DFT results

When the (11-21) surface of Hf2Mo3Si [P63/mmc] is calculated with DFT (r2SCAN), the surface energy is 2.5 J/m2.
We ran DFT (r2SCAN) on the (0 1 1) Rh3Li2Si5 surface [Ibam, no. 72] and found that its surface energy is 1.3 J/m2.
When the (30-32) InNiSc surface [P-62m, no. 189] (no spin) is calculated with DFT (LDA), the surface energy is 1.5 J/m2.
We ran r²SCAN+rVV10 on the (0 1 -1) B2NOF7 surface [P1, no. 1] and found that its surface energy is 0.2 J/m2.